DFT results

1. ZrIrSb (P4̄2m, tetragonal): LDA volume 21 Å³/atom
2. CrWN₂ (R3m, rhombohedral): GGA-PBEsol (remark: not the ground state) volume 9 Å³/atom
3. MgSc5Ir4 (P4/mmm): r2SCAN+D3(BJ) volume 18 Å³/atom
4. LaRhGa₄SiGe (P4mm, tetragonal): HSE volume 19 Å³/atom
5. ZnHg₅Te₆ (P31m, trigonal): r²SCAN volume 34 Å³/atom
6. MgCdHg3O5 (Cm): r²SCAN volume 13 Å³/atom
7. La3In2Ga2 (C2/m): r²SCAN volume 29 Å³/atom
8. AuInBi (P6₃mc, hexagonal): SevenNet-0 (machine-learned potential) (remark: doubtful: it relaxed to a cell whose proportions differ from the given one's by over 8%) volume 27 Å³/atom
9. In₄NPAs₂ (Pmm2, orthorhombic): GAM volume 26 Å³/atom
10. In₄GaP₄As (I4̄m2, tetragonal): GGA-PBEsol volume 25 Å³/atom
11. Hg₂Zn₃SeTe₄ (Cm, monoclinic): GGA-PBEsol volume 29 Å³/atom
12. NiCu₂AgAl (Pm, monoclinic): MACE-MPA-0 (machine-learned potential) volume 14 Å³/atom